At the MACE-MPA-0 (machine-learned potential) level, orthorhombic Mo3 V6 W2 Zn1 [#71] (remark: without LO-TO splitting) shows an ω_max(Γ) of 256 cm⁻¹.